Simulation summary

| Crystal | Symmetry | Theory | Result |
|---|---|---|---|
| SnHg₂Br₆ | P1̄ | r2SCAN+rVV10 | ρ 6.21 g/cm³; energy above the convex hull of competing phases 44 meV/atom; cohesion energy 2.13 eV atom⁻¹ |
| Sc2SCl2 | P-3m1 | r2SCAN+rVV10 | ρ 3.11 g/cm³; energy above the convex hull of competing phases -20 meV/atom; cohesion energy 5.11 eV atom⁻¹; electronic density of states at the Fermi level N(EF) 0.41 per eV per atom |
| Rb3BiO4 | Pmn21 | r2SCAN+rVV10 | ρ 4.36 g/cm³; energy above the convex hull of competing phases 70 meV/atom; cohesion energy 3.44 eV atom⁻¹ |
| Cs2Ni(NO3)4 | P-1 | r2SCAN+U | ρ 3.15 g/cm³; energy above the convex hull of competing phases -10 meV/atom |